SiMe3(NMe2) adsorbed on amorphous HfO2 with 6.7 F per nm², molecularly adsorbed at 0.84 per nm² / RPBE-D3//r2SCAN+rVV10 (remark: not checked against measurements; one small patch, and a learned potential made the glass; the surface is metastable, as it has a lower form) / energy of adsorption, negative when adsorption is favorable -1.43 eV
MoOCl4 adsorbed on α-cristobalite SiO2(101) with 2.4 OSiMe3 and 2.4 OH per nm², coverage 0.61 per nm², intact / r2SCAN+rVV10 (remark: not checked against measurements; one of several forms of this termination) / energy of adsorption, negative when adsorption is favorable -0.56 eV
GeCl₄ adsorbed at the bare (0001) face of α-Al₂O₃, molecularly adsorbed at 0.73 per nm² / r2SCAN+rVV10 (remark: not checked against measurements; at best metastable, as a reacted form is lower in r2SCAN+rVV10) / energy of adsorption, negative when adsorption is favorable -0.78 eV
AlCl₃ adsorbed on Si(111)-(1×1)-H with monolayer H termination of the top Si atoms, molecularly adsorbed at 0.87 per nm² / CCSD(T)-corrected RPA+rSE//r2SCAN+rVV10 (remark: not checked against measurements; counts from the monomer, though the vapour can be largely dimers) / energy of adsorption, negative when adsorption is favorable -0.60 eV
Mo(CH2CHCH2)Cp(CO)2 adsorbed on Mo(110) precovered with 4.6 H per nm², 1.75 nm² cell / optB88-vdW//rev-vdW-DF2 (remark: the same calculation in rev-vdW-DF2 missed its lab check on clean surfaces; a bond is so stretched that an adsorbate may be little more than its pieces; an adsorbed state may be short-lived) / E_ad (negative = bound) -4.77 eV